Calculated properties

crystal	symmetry	system	measured	functional	result
CrVI6	P-31m	-	-	r2SCAN+rVV10	calculated minimum direct band gap 0.57 eV
GdWC2	Pnma	-	-	r2SCAN	maximum local moment m_max 6.92 Bohr magnetons; μ_0M_s 0.00 T; magnitude of the spin polarization at the Fermi level 0.0 %; energy of the lowest non-ferromagnetic order relative to the ferromagnetic state -7 meV per magnetic atom
alpha-V2O5	-	-	formation enthalpy = -1551 kJ/mol (orthorhombic, 298 K)	r2SCAN+D3	E_f -2.5 eV per atom
Mn3FeIr6	I4/mmm	-	-	r2SCAN	V/N 14 Å³/atom
CuNiCr4S8	F-43m	-	-	r2SCAN	net magnetization 0.6 μB/atom
CsLiHgSe2	I-4m2	-	-	G0W0 from r2SCAN (with r2SCAN's spin-orbit coupling added)	calculated direct bandgap E_g,dir (G0W0 with SOC) 2.08 eV; calculated difference between the direct and fundamental band gaps (G0W0+SOC) 0.00 eV
BaMg2F6	Fm-3m	-	-	HSE06	V/N 14 Å³/atom
Ni5V2O8F4	P-1	-	-	r2SCAN+rVV10	maximum local moment m_max 1.65 Bohr magnetons; μ_0M_s 0.00 T; energy of the lowest non-ferromagnetic order relative to the ferromagnetic state -5 meV per magnetic atom
KTlFe2O4	R-3	temperature: 800	-	PET-OMat, by heating in classical dynamics	first structural phase transition temperature (change in average-structure symmetry, MD with a universal MLIP) 375 K
Mn2Fe8Co7B2	Cmmm	-	-	PBE	net magnetization 2.0 μB/atom
BeSnF4	P21/m	-	-	HSE06	calculated band-gap energy 5.6 eV
LiPF6	R-3	-	-	HSE06	calculated minimum direct band gap 10.79 eV
ScAl(BO3)2	R-3	-	-	PET-MAD, quasi-harmonic to first order (on a structure that the potential relaxed and DFT didn't)	MLIP-predicted CLTE at T = 300 K, averaged over the three axes 4.6 ×10⁻⁶ K⁻¹; mean linear thermal expansion coefficient from 300 to 1000 K predicted by a machine-learning potential 6.1 ×10⁻⁶ K⁻¹; mean Grüneisen constant at 300 K using a machine-learned force field 0.89; a-axis CTE at 300 K (MLIP) 4.8 ×10⁻⁶ K⁻¹; linear thermal expansion coefficient along the b axis at 300 K from a machine-learned potential 4.8 ×10⁻⁶ K⁻¹; thermal expansion coefficient along the c axis at 300 K from a machine-learned potential 4.2 ×10⁻⁶ K⁻¹
Ta6C3S	R-3m	-	-	r2SCAN+rVV10, from the Fermi surface	mean free-carrier plasma frequency ω_pl 2.23 eV
TlFeO3	Pnma	-	-	r2SCAN+U	net magnetization 0.0 μB/atom
Pb2PtBr6	P21/c	-	-	HSE06	calculated band-gap energy 2.5 eV
NaTeO2Cl	P21/m	-	-	HSE06	V/N 19 Å³/atom
Rb2LuYO4	Pnnm	-	-	HSE06	calculated minimum direct band gap 5.25 eV; crystallographic density D_x 6.20 g/cm³; ΔE vs. competing phases 0 meV/atom
Cs2KTaS4	I-42m	-	-	PBE	E_f -1.3 eV per atom
NaAgCu2Se2	P4mm	-	-	r2SCAN	net magnetization 0.0 μB/atom
TlIn5Se8	C2/m	-	-	r2SCAN+rVV10	E_f -0.7 eV per atom
RuTa3S6	P6322	-	-	r2SCAN	crystallographic density D_x 8.10 g/cm³; ΔE vs. competing phases 9 meV/atom; atomization energy per atom 5.93 eV per atom; DOS at the Fermi level 0.36 per eV per atom
KAg2Br3	Immm	-	-	HSE06	calculated band-gap energy 2.4 eV
NaMoF4	C2/c	-	-	HSE06	E_f -2.6 eV per atom